DFT results

Crystal; Symmetry; System; Theory; Result
AlIrV2O8; C2/m; -; r²SCAN+U; volume 11.7 Å³ per atom
wollastonite-2M (monocalcium silicate); -; -; an optimally tuned hybrid (PBE-based); "theoretical excess of the least direct gap over the band gap, by the optimally tuned hybrid 0.02 eV; tuned share of exact exchange at short range 37.1 %; spread of the Wannier function that it's tuned on 0.93 Å²"
Zn4Mg4P12ON24; No. 215; -; r²SCAN+rVV10; "density 3.46 g/cm³; energy above competing phases 33 meV/atom; cohesive energy 4.72 eV/atom"
Zr5In7Al5Sn3; F222; -; DFT-LDA; formation energy -0.36 eV per atom
Ag7MnGaSn3Te4Se8; P1; -; r²SCAN+rVV10; "shear modulus 11 GPa; Young's modulus 29 GPa"
Ta7Hf9N24; No. 3; -; DFT (r2SCAN); net magnetic moment 0.00 μB per atom
Cu3ScO6; Cmmm; -; r²SCAN+U+rVV10; "density 5.46 g/cm³; energy above competing phases 119 meV/atom"
CsC8Te; No. 2; -; r²SCAN+rVV10; "density 3.11 g/cm³; energy above competing phases 61 meV/atom; cohesive energy 6.66 eV/atom; states at Fermi level 0.14 per eV per atom"
barium metasilicate (BaSiO3); No. 194; -; DFT (r2SCAN); "shear modulus 44 GPa; Young's modulus 116 GPa"
CuGe2SiSbTe; P3m1; -; r²SCAN+rVV10; net magnetic moment 0.00 μB per atom
A-site-ordered perovskite Ru4Cu3NaO12; -; -; DFT (r2SCAN); theoretical band gap 0.00 eV
Y2Si4N7; P1; neutral N vacancy, N-rich; DFT (r2SCAN); formation energy 2.65 eV